Within HSE06 at r2SCAN's lattice, the N(O)-Zn(Sn) associate in cassiterite (SnO2) (q = +2, point group C1) is found to have a mean distance from N to 2 O neighbours (for the defect's N) of 1.352 Å.
Within HSE06 ΔSCF on r2SCAN geometries, an O atom (neighbours Ga at 1.93 Å (which has 4 O), Ga at 2.01 Å (4 O), Zn at 2.10 Å (4 O), Zn at 2.12 Å (4 O); 2.54 Å from the defect) at an O vacancy (charge +2; the missing O was bonded to 2 Ga and 1 Zn; nearest metals Ga at 2.0 Å, Ga at 2.4 Å, Zn at 2.9 Å, Ga at 3.0 Å and Zn at 3.7 Å) in amorphous Ga-Zn oxide (Ga:Zn = 2:1) (remark: not checked against measurements; a learned potential made the glass; includes a lasting rearrangement of the glass; without the cell's charged background, about 0.2 eV higher per unit of positive charge) is found to have a core-level O 1s binding-energy shift (relative to its element's mean in the defect-free film) of 1.17 eV.
Within ωB97M-V//r2SCAN+rVV10, the etch reaction SnF4(s) + 2 CF3COOH(g) → SnF2(CF3COO)2(g) + 2 HF(g) of SnF4 bulk phase in I4/mmm (remark: only r2SCAN+rVV10 has a lab check's verdict) is found to have an overall reaction energy per atom removed of 1.72 eV.
the reaction HF* → F* + H* on Si-terminated tetragonal MoSi2(112) precovered with 16.9 F per nm² (1.24 nm² cell) was studied in harmonic transition-state theory on rev-vdW-DF2 (remark: this method missed its lab check on clean surfaces' barriers; the surface itself rearranges; the layer has a lower arrangement that the search missed; the barrier may be too high, as the path starts above the reactants' lowest state; the layer rearranges into a higher form than its reference, and a lower one may exist; may include a further rebuilding of the surface), where its log10 of the forward rate constant in s⁻¹ (200 °C) equals 0.6, its log10 of the forward rate constant in s⁻¹ (300 °C) equals 2.4 and its log10 of the forward rate constant in s⁻¹ (400 °C) equals 3.7.